Simulation summary

At the B3LYP-D4/C-PCM with no outer waters level, [Hf(C₄H₂O₄)(OH)₂(H₂O)₅](aq) (dodecahedral, singlet, ligand bound by 1 carboxyl O; ligand, in any protonation state: maleate) shows a d(O–H) of the most positively charged hydrogen of 0.973 angstrom, a ZPVE of 558.5 kJ mol⁻¹ and a CN_Hf of 8.